Calculated properties

Task: estimate the N12-SX result for Al4Ga5InP6Sb4 [C2].
Answer: calculated VBM–CBM gap 1.47 eV

Q: What does vdW-DF3-opt1 give for a (100) slab of FPRuSr [P4/nmm] (10.0 Å thick)?
A: The calculated VBM–CBM gap is 0.00 eV.